{"compound": "SnBi2Te4", "system": "I substituting for Te (6-fold site) in a sheet, 6.25% I", "method": "B3LYP", "remark": "doubtful", "total magnetic moment per cell [μ_B]": 0.500, "highest spin moment of any atom [μ_B]": 0.021}
{"compound": "ScInAl2O6", "space_group": "P-3m1", "system": "Zn substituting for Al, 1 in 6", "method": "GGA-PBEsol", "total magnetic moment per cell [μ_B]": 0.902, "highest spin moment of any atom [μ_B]": 0.103}
{"compound": "ScGaAl2N4", "space_group": "Pm", "system": "neutral N interstitial, 32-atom cell", "method": "r2SCAN+D3(BJ)-ATM", "total magnetic moment per cell [μ_B]": 1, "highest spin moment of any atom [μ_B]": 0.209}
{"compound": "zinc-blende aluminum nitride", "system": "Se_N, 1 in every 27 substituted", "method": "GGA-PBE", "remark": "doubtful", "total magnetic moment per cell [μ_B]": 0.391, "highest spin moment of any atom [μ_B]": 0.002}
{"compound": "ordered Ba0.5Sr0.5TiO3", "space_group": "I4mm, #107", "system": "As_O (5-fold site), 16.7% As-doped", "method": "LDA+U", "remark": "doubtful", "total magnetic moment per cell [μ_B]": 0.374, "highest spin moment of any atom [μ_B]": 0.128}
{"compound": "dichromium triselenide", "space_group": "R-3, #148", "system": "O_i[0], 30 atoms per supercell", "method": "GGA-PBEsol", "total magnetic moment per cell [μ_B]": 0.041, "highest spin moment of any atom [μ_B]": 2.649}
{"compound": "NaO4I", "space_group": "C2/c, #15", "system": "F_O, 1 in every 16 substituted", "method": "GGA-PBEsol", "total magnetic moment per cell [μ_B]": 1, "highest spin moment of any atom [μ_B]": 0.190}
{"compound": "Li2H2SeO5", "space_group": "P21", "system": "N substituting for O (site 3 of 5), 10% N", "method": "RPBE", "total magnetic moment per cell [μ_B]": 1, "highest spin moment of any atom [μ_B]": 0.293}
{"compound": "LiNbO3-type lithium tantalate", "system": "Li_Ta[0], 40 atoms per supercell", "method": "GGA-PBE", "remark": "doubtful", "total magnetic moment per cell [μ_B]": 4, "highest spin moment of any atom [μ_B]": 0.789}
{"compound": "lithium nitride", "space_group": "P6/mmm, #191", "system": "V_Li[0] (6-fold site), 32 atoms per supercell", "method": "HSE06", "remark": "doubtful", "total magnetic moment per cell [μ_B]": 1}
{"compound": "CuSnF6", "space_group": "P-1, #2", "system": "V_Cu[0], 32 atoms per supercell", "method": "GGA-PBEsol", "total magnetic moment per cell [μ_B]": 5, "highest spin moment of any atom [μ_B]": 1.042}
{"compound": "B6N5P", "space_group": "R3, #146", "system": "O_N (site 2 of 3), 1 in every 20 substituted", "method": "r²SCAN", "total magnetic moment per cell [μ_B]": 0.999}